Compound  Symmetry  Method  Mean density of states in a window of roughly ±0.2 eV centred on EF [states/eV per atom]
Co6MoNb  P-6m2, hexagonal  LDA  0.996